Li2Mg30Zn8O39 (space group P-4m2) / r²SCAN / enthalpy of formation -2.6 eV/atom
KGe3P3 (space group C2/m) / r2SCAN+rVV10 / enthalpy of formation -0.2 eV/atom
NbTa$_2$B$_6$ (space group P$\bar{3}$m1) / r²SCAN / enthalpy of formation -0.7 eV/atom
In$_2$MgTe$_4$ (space group Pmn2$_1$) / r2SCAN+rVV10 / enthalpy of formation -0.6 eV/atom
Cr$_3$Al$_4$Cd$_2$Te$_{12}$ (space group C2/m) / r2SCAN+rVV10 / enthalpy of formation -0.5 eV/atom
In$_2$K$_4$O$_5$ (space group P2$_1$/c) / r²SCAN / enthalpy of formation -1.6 eV/atom
TiSi$_2$P$_2$SeS (space group Pnma) / r²SCAN / enthalpy of formation -0.3 eV/atom
Cd$_2$SrSb$_2$ (space group P$\bar{3}$m1) / r2SCAN+rVV10 / enthalpy of formation -0.6 eV/atom
LaBa$_3$LiSi$_2$N$_6$ (space group Cc) / r²SCAN / enthalpy of formation -1.2 eV/atom
RuAlO$_4$ (space group P2$_1$/c) / r²SCAN / enthalpy of formation -2.0 eV/atom
huanzalaite (WMgO$_4$) / r2SCANh / enthalpy of formation -2.6 eV/atom [expt.: formation enthalpy = -366.3 kcal/mol, or -2.647 eV/atom (298 K)]
NiLa$_2$BaO$_5$ (space group P$\bar{4}$2$_1$m) / r2SCAN+U+rVV10 / enthalpy of formation -3.0 eV/atom
Hf8C2O (space group C2/m) / r²SCAN / enthalpy of formation -0.9 eV/atom
ordered W$_{0.5}$Mo$_{0.5}$O$_3$ (space group Pc) / r²SCAN / enthalpy of formation -2.2 eV/atom
SnCoHo (space group Pnma) / r²SCAN / enthalpy of formation -0.5 eV/atom
TlNi$_{17}$Nb$_3$Ta$_2$Sb$_2$ (space group P4/mmm) / r²SCAN / enthalpy of formation -0.3 eV/atom
Ni6InTe2 (space group I4mm) / r²SCAN / enthalpy of formation -0.1 eV/atom
KHC$_2$O (space group P$\bar{1}$) / r2SCAN+rVV10 / enthalpy of formation -0.8 eV/atom
B3 AlP / r2SCAN+rVV10 / enthalpy of formation -0.7 eV/atom [expt.: formation enthalpy = -166.5 kJ/mol, or -0.8628 eV/atom (single crystal, 298 K)]
Cd10P2O4S9F4 (space group P-4) / r2SCAN+rVV10 / enthalpy of formation -1.4 eV/atom
ordered Hg$_{0.25}$Zn$_{0.75}$Te (space group Pmc2$_1$) / r2SCAN+rVV10 / enthalpy of formation -0.4 eV/atom
Ga$_4$Pt$_3$Cs (space group P4/mmm) / r2SCAN+rVV10 / enthalpy of formation -0.5 eV/atom
AuBaC$_6$ (space group R$\bar{3}$m) / r2SCAN+rVV10 / enthalpy of formation -0.2 eV/atom
Th$_2$GaN$_2$ (space group P4/nmm) / LDA / enthalpy of formation -1.4 eV/atom